Computed values

compound  symmetry  case  method  result
CsGa₄O(OH)₃F₈  Pm, #6  -  DFT-r2SCAN  volumetric mass density 4.60 g/cm³; energy relative to competing phases 21 meV atom⁻¹; cohesive energy per atom 4.22 eV per atom
bismuth copper oxytelluride  P4/nmm, #129  (1 0 2) slab  DFT-r2SCAN  γ_surf 0.3 J m⁻²